Computed values

We ran PBEsol on the zirconium platinum sulfide ZrPtS4 (P2/m, monoclinic) (-1.5% uniaxial strain along [010]) and found that its CBM effective mass is 0.41 m₀.